First-principles data

Q: What does HSE06 give for ZnSrCl4 (I41/a)?
A: The calculated smallest direct gap is 5.910 eV.

Task: estimate the r2SCAN+D4 result for AlCsSe2 (Ama2).
Answer: calculated smallest direct gap 3.275 eV

Task: estimate the HSE06 result for the (110) surface of NaCdAs (F-43m) (18.4 Å film).
Answer: calculated smallest direct gap 0.564 eV

Task: estimate the HSE06 result for InCaBr3 (Cmcm).
Answer: calculated smallest direct gap 4.191 eV

Task: estimate the PBEsol result for TlAg2AsS4 (I222).
Answer: calculated smallest direct gap 0.635 eV

Q: What does HSE12s give for an atomically thin sheet of TaO2I (Cmcm) (2-layer slab)?
A: The calculated smallest direct gap is 1.885 eV and the hole mass (harmonic mean over directions) is 0.602 m_e.

Q: What does HSE06 give for ordered In0.8Al0.2As(100) (I-4) (film thickness 9.5 Å)?
A: The calculated smallest direct gap is 1.519 eV.

Q: What does N12 give for LiBeN (P21/c)?
A: The calculated smallest direct gap is 2.974 eV.